Simulation summary

Task: estimate the HISS result for N on O's site near the interface of SiO2 on the polar faces of GaN (6.0 Å into the amorphous SiO2 from interface 2, the N face, (000-1), of GaN against SiO2, at a site bonded to 2 Si) (remark: one site in one model; the same calculation in HSE06 missed its lab check).
Answer: (0/-1) charge transition level above the VBM of GaN 3.37 eV